Computed values

When L12 Pd3Pt in Pm-3m is calculated with GGA-PBEsol, the a is 3.881 Å.
When the (100) face of FePtPd2Ni2 in C2 (film thickness 6.5 Å) is calculated with r2SCAN meta-GGA, the net spin moment is 1.00 μB per atom.
When the (001) face of vanadium dioxide(R) (film thickness 5.6 Å) is calculated with GGA-PBEsol, the electronic DOS in a window of about ±0.2 eV centered on the Fermi energy is 0.500 states/eV per atom, the spin polarization near the Fermi level is 93.34 % and the largest on-site spin moment is 1.098 Bohr magnetons.
When a sheet of 3R-MoSe2 in R3m (3 layers) is calculated with PW91 (remark: doubtful), the ionization potential is 4.90 eV.
When the (11-20) face of B2NP in R3m (film thickness 13.0 Å) is calculated with r2SCAN meta-GGA (remark: doubtful: so small a gap may close between the k-points), the calculated Eg is 0.07 eV.
We ran GGA-PBE on the (110) surface of Heusler FeCo2Ge in Fm-3m (8.0 Å film) and found that its net spin moment is 1.29 μB per atom.
We ran GGA-PBE on a neutral Fe vacancy (next to 8 Fe) in Fe3Al in Fm-3m (32-atom cell) and found that its mean outward relaxation of the nearest neighbours around the defect is -0.131 Å and its largest displacement magnitude among host-lattice atoms is 0.131 Å.
We ran AM05 on ordered Ga0.8Al0.2P0.4As0.6 in R3m and found that its harmonic average of the effective mass of holes over crystal directions is 0.169 mₑ.
When a neutral Si vacancy (site 1 of 2) in BaSrSi4 in P2/m (24-atom cell, from the pure elements) is calculated with GGA-PBE (remark: doubtful: it includes the strain energy of another functional's geometry), the E_form is 0.81 eV.
We ran PBE+D3(BJ) on the point defect Sn(Sb) in ordered In0.5Ga0.5As0.5Sb0.5 in P3m1 (+0.5% biaxial strain in the (0001) plane (indexed on the ordered cell), 11.1% Sn doping) and found that its electronic DOS in a window of about ±0.4 eV centered on the Fermi energy is 0.163 states/eV per atom.
We ran GGA-PBE on the (11-20) surface of Li2SbNbO6 in R-3 (5.2 Å film) and found that its ionization potential is 6.58 eV.
When the point defect S(P) in ordered AlP0.25As0.5Sb0.25 in Pmm2 (substitution level 1/4) is calculated with GGA-PBEsol, the a is 4.094 Å, the lattice constant b is 8.154 Å, the cell parameter along the c axis is 5.656 Å, the mean distance between the dopant and its 4 nearest neighbours is 2.452 Å and the relative variation of the volume per atom is -0.376 %.